Simulation summary

r2SCAN on r2SCAN+rVV10 geometries predicts that a vacuum-separated ZrO2 (010) slab containing 6 cation planes and constructed from the non-centrosymmetric orthorhombic structure (space group Pca2_1) (polar axis along c, 2 H2O adsorbed on each surface per 27 Å² cell) (remark: not checked against measurements) has an energy relative to the bulk monoclinic (P21/c) phase and free H2O at 0 K of 4.8 meV per cation and an energy of the crystal that it was cut from relative to the bulk monoclinic (P21/c) phase of 50.0 meV per cation.
ωB97M-V/C-PCM//B3LYP-D4 with no outer waters predicts that the reaction [Zn(H2O)6]²⁺ + H3SiO4⁻ ⇌ [Zn(H3SiO4)(H2O)5]⁺ + H2O in aqueous solution (ligand, in any protonation state: silicate) (remark: the same calculation in ωB97M-V/SMD missed its lab check) has a log10 of the binding constant at 25 °C of 15.4.
PBEsol on HSE06 geometries gives the Ge-N pair (Ge_Si–N_O) in alpha-quartz silicon(IV) oxide (charge 0, spin 1/2, about C1 symmetry, nucleus: N with 1 Si at 1.71 Å and 1 Ge at 1.80 Å, part of the defect and with the most spin) an isotropic ¹⁴N hyperfine coupling a of 18.3 MHz, an axial ¹⁴N hyperfine coupling b (A∥ = a + 2b) of 37.8 MHz, a quadrupole coupling eQVzz/h of ¹⁴N of 4.77 MHz and a net spin on the atom (in its Voronoi cell) of 0.841 electrons.
ωB97M-V/SMD//B3LYP-D4 predicts that the aqueous cleavage of the Si-O bond of Si(OH)3-OSn(OH)3 (a cluster model of a silicate of Sn) by water (helped by H3PO4) (3 further explicit waters, etchant at 1 mol/L, associative path) (remark: this method missed its lab check; in ωB97M-V/SMD it lies below a neighboring minimum, so is no barrier from that side; includes the metal's uptake of water; the metal may hold too few waters; forms with a further bridge, which can be much lower, were left out) has a Gibbs energy of the third transition state relative to the separated reactants (H transfer, 25 °C) of 12.0 kJ/mol.
r2SCAN+rVV10 predicts that the etch step (*N)2Si(OH)2 + H2O(g) → (*N)Si(OH)3 + *NH (H2O breaking the Si-N back bond, with a neighbouring group of the surface as the proton's relay; once the site has reacted with 1 H2O; the site also has a dative bond to *NH2) on β-Si3N4(0001) with 6.0 NH2 and 6.0 NH per nm² (1.50 nm² cell) (remark: other bonds change too; charges from the smooth valence density) has a total Bader charge of the atoms that came from the gas (with the products adsorbed) of -0.35 e.
r2SCAN meta-GGA gives Sn at the Si position in 4H-carborundum (polytype 4H, site Si_h, charge state 0) an on-site force constant of Sn (softest direction) of 25.4 eV/Å², an on-site force constant of Sn (intermediate direction) of 26.0 eV/Å² and an on-site force constant of Sn (stiffest direction) of 26.0 eV/Å².
r2SCAN+rVV10 gives HCHO on the 0.25 ML fcc-O (2×2) precovered Ir(111) surface (non-dissociative adsorption, θ = 0.98 nm⁻²) (remark: at best metastable, as a reacted form is lower in r2SCAN+rVV10) a deformation energy of the surface of 0.19 eV, a deformation energy of the adsorbate of 2.12 eV, an interaction energy of the deformed adsorbate and surface of -3.38 eV, a nonlocal dispersion term of the adsorption energy of -0.30 eV, a zero-point energy change on adsorption of 0.11 eV and a highest harmonic wavenumber of the adsorbate of 3095 cm-1.
HSE06 hybrid DFT gives the Sn-vacancy pair (Sn_Si–V_Si) in diamond cubic elemental silicon (charge -1, spin 1/2, about C2h symmetry, nucleus: Sn with 6 Si at 2.81 to 2.84 Å, part of the defect, 2.84 Å from the atom with the most spin) (remark: sensitive to the k-mesh) a net spin on the atom (in its Voronoi cell) of -0.010 electrons, a net s spin on the atom (in its PAW sphere) of -0.010 electrons, a net p spin on the atom (in its PAW sphere) of -0.031 electrons, a net d spin on the atom (in its PAW sphere) of 0.027 electrons and a net f spin on the atom (in its PAW sphere) of 0.001 electrons.
GGA-PBEsol gives Pd_4 supported on bare W2N(001) with the tetragonal β-Mo2N structure (minimum-energy configuration found, non-reacted with the surface) (remark: the same calculation in r2SCAN+rVV10 missed its lab check; rests on an intact structure that is metastable against reacting with the surface; the surface is metastable, as it has a lower form) an energy to detach one atom as an isolated adatom of 0.31 eV and an energy to split into adsorbed clusters of 2 and 2 atoms of 2.20 eV.
r2SCAN+rVV10 gives the band of the O-H stretch of hydrogen-bonded OH bonded to two Al (the 3rd highest in wavenumber of 3 such; one mode per cell) at the reacting site after the step O-H* + SiMe3Cl → O-SiMe3* + HCl on hydroxylated (0001) surface of α-Al2O3 at a bridging OH coverage of 15.3 nm⁻² (cell area 1.4 nm²) (remark: the product may have lower forms) a mean length of the stretching bonds of 0.963 Å, a Cartesian force constant between the bond's two atoms (along the bond) of 47.2 eV/Å² and a hydrogen-bond length from H to O of 2.02 Å.
LC-ωPBE-D3(BJ)/SMD//B3LYP-D4 predicts that water attack on cluster-modeled SiGe (Ge(SiH3)2F-SiH3) with Ge-Si bond rupture in aqueous solution (direct mechanism in pure water, no adduct, 3 extra explicit H2O, alternative to the lowest-energy path found) (remark: this method missed its lab check; ωB97M-V's barriers for Ge and SiGe are far above those from measured etch rates) has a Gibbs energy barrier at 25 °C (largest rise from the reactants or any minimum reached first) of 179.4 kJ/mol.
DD-PBE0 on HSE06 geometries gives a vacancy of Ge next to a vacancy of Si in zinc-blende SiGe [F-43m] (an ordered alloy, charge -3, spin 1/2, about C1 symmetry, nucleus: Si with 4 Ge at 2.41 to 2.45 Å, 5.69 Å from the atom with the most spin) (remark: sensitive to the k-mesh) a net spin on the atom (in its Voronoi cell) of 0.044 electrons.
ωB97X-D3(BJ) predicts that the gas-phase reaction Al(CH3CH(CH3)O)(CH3)2 + Si(OH)3(Si(OH)3) → Al(Si(OH)3)(CH3)2 + Si(OH)3(OCH(CH3)2) (second reactant: a molecular model of an oxygen vacancy, which is an Si-Si bond; surface modeled: silica) (remark: another of the model's groups binds in the highest saddle, which may lie too low) has a transition-state entropy at 298 K and 1 bar (relative to the separated reactants, singlet path, step 2 of 2) of -245.1 J/(mol K) and a zero-point contribution to the transition-state enthalpy (relative to the separated reactants, singlet path, step 2 of 2) of 10.2 kJ/mol.
ωB97X-D3(BJ) gives gaseous SnH2(OH)2⁻ (doublet, anion of: dihydridodihydroxotin) a Hirshfeld charge on the Sn atom of 0.10 e, a least positive Hirshfeld charge on one lone H on the central Sn of -0.18 e, a most positive Hirshfeld charge on one lone H on the central Sn of -0.16 e, a least positive Hirshfeld charge on one hydroxo ligand of -0.40 e, a most positive Hirshfeld charge on one hydroxo ligand of -0.36 e and a Hirshfeld spin population on the Sn atom of 0.59.
PBE0-D3(BJ)//ωB97X-D3(BJ) predicts that the gas-phase reaction Si(CH3)3(NHSi(CH3)3) + Si(OH)(NH2)3 → Si(CH3)3(OSi(NH2)3) + Si(CH3)3(NH2) (second reactant: a molecular model of a silanol on nitride; surface modeled: silicon nitride) (remark: not checked against measurements) has an activation enthalpy at 298 K (from separated reactants, singlet path) of 79.9 kJ/mol.
ωB97M-V//ωB97X-D3(BJ) gives the exchange reaction Co(CH2CHCH2)(CO)3(g) + BH3(g) → CoH(CO)3(g) + BH2CH2CHCH2(g) a Eckart tunneling factor at the highest transition state (100 °C) of 1, a Eckart tunneling factor at the highest transition state (200 °C) of 1, a Eckart tunneling factor at the highest transition state (300 °C) of 1 and a Eckart tunneling factor at the highest transition state (400 °C) of 1.